| formula | system | theory | average bond length for the stretching mode [Å] |
|---|---|---|---|
| α-cristobalite SiO2(101) surface with 4.9 single silanol groups per nm² | band of the O-H stretch of weakly hydrogen-bonded OH bonded to Si (the higher in wavenumber of 2 such; 2 modes per cell) at the reacting site before the step O-H* + Hf(OEt)4 → O-Hf(OEt)3* + EtOH, slab model with a cell area of 1.6 nm² | GGA-PBEsol | 0.979 |